Computed values

PBE+D3(BJ) predicts that 2H-silicon carbide [P6_3mc] (+1.6% biaxial (0001) strain at constant perpendicular cell length) has an E_strain of 9.948 meV/atom and a mean in-plane stress (negative in compression) of 9.166 GPa. PBEsol gives CoRuSi2 [P4/mmm] a calculated bandgap energy of 0.00 eV. PET-OMAD-S (machine-learned potential) predicts that In2AgLiTe4 [I-4] has an atomic volume of 32.7 Å³/atom. PBEsol gives TaP [I41md] an a of 3.311 Å, a cell length c of 11.29 Å, a D_calc of 11.38 g/cm^3 and a ⟨dNN⟩ of 2.510 Å. As measured, it has a = 3.319, c = 11.341 Å (NbAs type) and a density of 10.9 g/cm³ (NbAs type). PBEsol predicts that LiHgP [F-43m] has an incompressibility of 61 GPa. PET-OMAD-S (machine-learned potential) predicts that Al2ScInN4 [R-3m] has a modulus of rigidity (Hill average) of 140.5 GPa, an isotropic Young's modulus in the Voigt–Reuss–Hill (VRH) scheme of 346.0 GPa, a C11 of 432.6 GPa, a C12 of 143.5 GPa, a C13 of 78.27 GPa and a C33 of 465.2 GPa. LDA predicts that CuZn [Fd-3m] has a density of states within about 0.2 eV of the Fermi energy of 0.238 states/eV per atom and a mean carrier speed at the Fermi energy of 13.26 10⁵ m/s. PBEsol gives Nb2CN [P-6m2] (lattice parameters set to Zr2CN values) a density of states within about 0.2 eV of the Fermi energy of 0.486 states/eV per atom.